{"compound": "Li2Ba2SrCaSi2N6", "space_group": "Cc", "method": "r²SCAN", "ρ [g/cm³]": 4.22, "formation energy with respect to competing phases [meV/atom]": 44, "cohesion energy [eV/atom]": 4.59}